First-principles data

Within HSE06 with independent particles, at 867 nm, Cd4BeTe5 in I-4 (wavelength: 867) is found to have a HSE06 refractive index at 867 nm (for photon energies below the direct gap) of 2.72 and a Δn at 867 nm (HSE06 bands, for hν < direct Eg) of 0.014.